bixbyite In2O3 (space group Ia-3), interstitial O, charge +1, spin 1/2, about C1 symmetry, nucleus: In with 6 O at 2.12 to 2.24 Å, 4.62 Å from the atom with the most spin; r2SCAN on HSE06 geometries (remark: the isotropic part lacks core polarization); indium-115 isotropic HFC constant -9.80 MHz; b(¹¹⁵In) (A∥ = a + 2b) 0.26 MHz
IGZO (InGaZnO$_{4}$) (space group P2/m), $\mathrm{Cr_{Ga}}$ center, Ga and Zn ordered in rows, charge +1, spin 1, about Cs symmetry, nucleus: In with 6 O at 2.14 to 2.23 Å, 3.61 Å from the atom with the most spin, mean of 2 alike; DD-PBE0 on HSE06 geometries (remark: the isotropic part lacks core polarization); indium-115 isotropic HFC constant 14.9 MHz; b(¹¹⁵In) (A∥ = a + 2b) 1.25 MHz
zinc-blende InP (space group F-43m), interstitial P, charge +2, spin 1/2, about C3v symmetry, nucleus: In with 4 P at 2.54 to 2.63 Å, 3.42 Å from the atom with the most spin, mean of 3 alike; DD-PBE0 on HSE06 geometries (remark: this charge is never the stable one; the isotropic part lacks core polarization); indium-115 isotropic HFC constant 96.9 MHz; b(¹¹⁵In) (A∥ = a + 2b) 6.84 MHz